crystal	symmetry	case	functional	remark	highest zone-center phonon frequency [cm⁻¹]
ZnTiO<sub>3</sub>	No. 36	-	SevenNet-0+D3(BJ) (machine-learned potential)	without LO-TO splitting	736
ZrGe2	Cmcm	-	hybrid DFT (HSE06)	without LO-TO splitting	259
Mg2GeSe4	Fd-3m	at 4.5 GPa	DFT-PBEsol	without LO-TO splitting	339
La<sub>6</sub>AsPSe<sub>4</sub>	No. 12	-	DFT-PBEsol	without LO-TO splitting	252
Co2FeSi	Fm-3m	+1.5% biaxial strain in the (001) plane	PET-OMat-S (machine-learned potential)	without LO-TO splitting	298
Sr4Sb2O	I4mm	-	DFT-PBEsol	without LO-TO splitting	293
BaAlCu<sub>2</sub>	No. 160	-	SevenNet-l3i5 (machine-learned potential)	without LO-TO splitting	275
RbCdTlCl<sub>6</sub>	No. 149	in the CsCdTlCl<sub>6</sub> lattice	DFT (LDA)	without LO-TO splitting	242
SrZrSi<sub>2</sub>O<sub>7</sub>	No. 5	under biaxial strain of +2% in the (001) plane	DFT (r2SCAN)	without LO-TO splitting	968
Ba2N2F	C2/c	+2% biaxial strain in the (001) plane, other dimensions held	DFT (r2SCAN)	without LO-TO splitting	1299
RbNa<sub>2</sub>Sc<sub>3</sub>Se<sub>6</sub>	No. 8	-	HSE12	without LO-TO splitting	299
Zn<sub>6</sub>S<sub>5</sub>Te	No. 8	+2% uniaxial deformation along [010], cell otherwise fixed	PET-OMat-S (machine-learned potential)	without LO-TO splitting	313